Calculated properties

Q: What does BEEF-vdW give for Pb2GeO4 in I4/mmm, tetragonal?
A: The onset of strong absorption (10 per μm) is 2.707 eV, the reflectance at 589 nm is 24.00 %, the refractive index at 589 nm is 2.921, the extinction coefficient at 589 nm is 0.000, the refractive index at 193 nm is 2.309 and the extinction coefficient at 193 nm is 2.099.

Q: What does r2SCAN give for K2PdTe2 in Cmc21?
A: The onset of strong absorption (10 per μm) is 1.650 eV, the refractive index at 589 nm is 2.413, the refractive index at 193 nm is 1.491 and the extinction coefficient at 193 nm is 1.307.

Q: What does PBEsol give for Mg2HgBeTe4 in P3m1?
A: The onset of strong absorption (10 per μm) is 2.234 eV, the reflectance at 589 nm is 28.83 %, the refractive index at 589 nm is 3.285, the extinction coefficient at 589 nm is 0.317, the refractive index at 193 nm is 1.312 and the extinction coefficient at 193 nm is 2.325.

Q: What does PBE0 give for TiRuFeGe in F-43m?
A: The onset of strong absorption (10 per μm) is 2.296 eV, the reflectance at 589 nm is 44.94 %, the refractive index at 589 nm is 5.064, the extinction coefficient at 589 nm is 0.114, the refractive index at 193 nm is 2.333 and the extinction coefficient at 193 nm is 3.503.

Q: What does B1WC give for Be2Zn2STe3 in Pmm2 (at 1 GPa)?
A: The onset of strong absorption (10 per μm) is 3.660 eV, the reflectance at 589 nm is 21.87 %, the refractive index at 589 nm is 2.757, the extinction coefficient at 589 nm is 0.000, the refractive index at 193 nm is 2.217 and the extinction coefficient at 193 nm is 2.740.

Q: What does r2SCAN give for HfBi2BaO6 in R3, rhombohedral?
A: The onset of strong absorption (10 per μm) is 3.494 eV, the reflectance at 589 nm is 17.84 %, the refractive index at 589 nm is 2.463, the extinction coefficient at 589 nm is 0.000, the refractive index at 193 nm is 2.041 and the extinction coefficient at 193 nm is 1.438.

Q: What does PBEsol give for AlKSiO4 in I-4, tetragonal?
A: The onset of strong absorption (10 per μm) is 6.631 eV, the reflectance at 589 nm is 5.139 %, the refractive index at 589 nm is 1.586, the extinction coefficient at 589 nm is 0.000, the refractive index at 193 nm is 1.892 and the extinction coefficient at 193 nm is 0.119.
Experimentally, AlKSiO4 (kaliophilite) has a refractive index of 1.532 (at 589 nm, single tabulated index).

Q: What does r²SCAN+D3(BJ) give for stibnite Sb2S3 in Pnma?
A: The onset of strong absorption (10 per μm) is 1.795 eV, the reflectance at 589 nm is 43.84 %, the refractive index at 589 nm is 4.754, the extinction coefficient at 589 nm is 0.869, the refractive index at 193 nm is 1.122 and the extinction coefficient at 193 nm is 1.904.
When it is measured, the refractive index is 4.46 (stibnite, at 589.3 nm, 293 K).